Computed values

According to HSE06+D3(BJ), an O vacancy with added 2 H near the interface of amorphous SiO2 on monolayer MoS2 (1.8 Å into the amorphous SiO2 from interface 1) (remark: one site in one model; not checked against measurements) has an EB (positive = exothermic binding) from 2 atomic H, same charge 0 on both sides of the reaction of 6.30 eV, a binding energy (positive if bound) relative to 2 free H atoms (Fermi level at mid-gap of monolayer MoS2) of 6.30 eV and a binding energy (positive if bound) relative to 2 free H atoms (Fermi level at the CBM of monolayer MoS2) of 6.30 eV. At the r2SCAN level, an O vacancy with added 2 H near the interface of HfO2 on Ge(001) (0.4 Å into the amorphous HfO2 from interface 1, the upper (001) face of Ge against HfO2) (remark: one site in one model; the passivant doesn't stay bonded at the defect; not checked against measurements) shows an Eb(2 H), free-atom reference, positive if bound, EF at EV(Ge) of 6.29 eV and a binding energy relative to 2 free H atoms (positive if bound), Fermi level at mid-gap of Ge of 6.02 eV. According to r2SCAN, a V_O–2H complex near the o-Hf0.5Zr0.5O2(100)/a-SiO2 interface (1.8 Å into the orthorhombic Hf0.5Zr0.5O2 from interface 1) (remark: one site in one model; not checked against measurements) has an EB (positive = exothermic binding) from 2 atomic H, same charge +1 on both sides of the reaction of 3.91 eV, an EB (positive = exothermic binding) from 2 atomic H, same charge 0 on both sides of the reaction of 6.22 eV, an EB (positive = exothermic binding) from 2 atomic H, same charge -1 on both sides of the reaction of 6.30 eV, an EB (positive = exothermic binding) from 2 atomic H, same charge -2 on both sides of the reaction of 6.20 eV and a binding energy (positive if bound) relative to 2 free H atoms (Fermi level at the CBM of orthorhombic Hf0.5Zr0.5O2) of 6.20 eV. According to r2SCAN, an O vacancy with added 2 H near the interface of Hf0.5Zr0.5O2/SiO2 on Si(001) (0.1 Å into the amorphous Hf0.5Zr0.5O2 from interface 2, the first interface of SiO2 with Hf0.5Zr0.5O2) (remark: one site in one model; the defect moves or rebonds away from this site; includes a wider rearrangement of the stack; a lower state of another sort isn't counted; a lower structure may be missing; not checked against measurements) has an EB (positive = exothermic binding) from 2 atomic H, same charge +2 on both sides of the reaction of 4.75 eV, an Eb(2 H), free-atom reference, positive if bound, EF at EV(Si) of 4.77 eV and a binding energy relative to 2 free H atoms (positive if bound), Fermi level at mid-gap of Si of 5.53 eV. According to HISS, a (V_O + 2H) defect near the interface of HfO2 with the Si(001) substrate (2.7 Å into the amorphous HfO2 from interface 1, the upper (001) face of Si against HfO2) (remark: one site in one model; a nearby site is lower; a lower state of another sort isn't counted; a lower structure may be missing; not checked against measurements) has an EB (positive = exothermic binding) from 2 atomic H, same charge +2 on both sides of the reaction of 5.03 eV, a binding energy relative to 2 free H atoms (positive if bound), Fermi level at mid-gap of Si of 5.03 eV and an E_bind (positive = bound) referenced to 2 H atoms in vacuum, EF = EC of Si of 5.51 eV. According to HISS, O vacancy decorated with 2 H atoms near the amorphous Al2O3/amorphous SiO2 interface (0.5 Å into the amorphous SiO2 from interface 1) (remark: one site in one model; a lower state of another sort isn't counted; the passivant doesn't stay bonded at the defect; includes a wider rearrangement of the stack; an unsure charge correction; not checked against measurements) has a binding energy against dissociation into 2 free H atoms (positive = bound), at EF = EV of amorphous Al2O3 of 11.30 eV. At the HSE06 level, an As vacancy with added 2 H near the interface of Al2O3 on Ga-terminated GaAs(001) (1.7 Å into the GaAs from interface 1, the upper cation-terminated (001) face of GaAs against Al2O3) (remark: one site in one model; the defect moves or rebonds away from this site; includes a wider rearrangement of the stack; a lower state of another sort isn't counted; not checked against measurements) shows an EB (positive = exothermic binding) from 2 atomic H, same charge +1 on both sides of the reaction of 5.14 eV, an Eb relative to 2 isolated H atoms (Eb > 0 if bound), EF at the valence band maximum of GaAs of 5.14 eV and an energy released on binding 2 free H atoms, EF at mid-gap of GaAs of 5.63 eV. According to HISS, an O vacancy with added 2 H near the interface of amorphous Al2O3 on ZnO(11-20) (0.5 Å into the amorphous Al2O3 from interface 1) (remark: one site in one model; a lower structure may be missing; not checked against measurements) has an EB (positive = exothermic binding) from 2 atomic H, same charge +2 on both sides of the reaction of 5.20 eV, an energy released on binding 2 free H atoms, EF at mid-gap of ZnO of 5.20 eV and an energy gained on binding 2 isolated hydrogen atoms, Fermi level at the CBM of ZnO of 5.20 eV. According to r2SCAN, a missing oxygen atom with 2 added hydrogen atoms near the interface of SiO2 with the polar faces of GaN (1.4 Å into the amorphous SiO2 from interface 2, the N face, (000-1), of GaN against SiO2) (remark: one site in one model; includes a wider rearrangement of the stack; the passivant doesn't stay bonded at the defect; a nearby site is lower; a lower state of another sort isn't counted; not checked against measurements) has an Eb relative to 2 isolated H atoms (Eb > 0 if bound), EF at the valence band maximum of GaN of 5.63 eV. At the HISS level, an O vacancy with added 2 H near the interface of Al2O3 on Al0.25Ga0.75N(0001) (0.8 Å into the amorphous Al2O3 from interface 1, the Ga face, (0001), of Al0.25Ga0.75N against Al2O3) (remark: one site in one model; a nearby site is lower; a lower state of another sort isn't counted; a lower structure may be missing; the passivant doesn't stay bonded at the defect; includes a wider rearrangement of the stack; its depth differs with its charge; not checked against measurements) shows an Eb relative to 2 isolated H atoms (Eb > 0 if bound), EF at the valence band maximum of Al0.25Ga0.75N of 9.18 eV.